First-principles data

Ir$_{8}$MgCu$_{8}$Sr$_{15}$O$_{48}$ (space group P1, #1) | GGA-PBEsol | net moment: 0.00 μB/atom
ErIrSn (space group P-62m), (20-21) surface | r²SCAN | surface energy: 1.38 J/m2
Ni$_{2}$Ba$_{3}$O$_{6}$(0 0 1) slab (space group I4/mmm, #139) | RPBE | adsorption energy of O by RPBE: 2.484 eV | adsorption energy of OOH by RPBE: 3.59 eV | adsorption energy of O less that of OOH by RPBE: -1.11 eV
NbAlBr$_{8}$ (space group Cmcm, #63) | r2SCAN+rVV10 | density: 3.99 g/cm³ | energy above competing phases: 2 meV/atom | cohesive energy: 3.34 eV/atom
Pd$_{16}$MgSi$_{15}$ (space group Cm, #8) | r²SCAN | net moment: 0.00 μB/atom
tetragonal InTlTe$_{2}$ (space group I4/mcm, #140) | derived from a search for surface states (r2SCAN+rVV10) (remark: may differ on a face or cut of like energy) | share of the crystal's semilocal gap that the face keeps: 100 %
CuNi$_{4}$Nd (space group Cmmm, #65) | r²SCAN | bulk modulus: 146 GPa
AlInAg$_{2}$Se$_{4}$(1 0 1) slab (space group I$\bar{4}$, #82) | r2SCAN+rVV10 | surface energy: 0.47 J/m2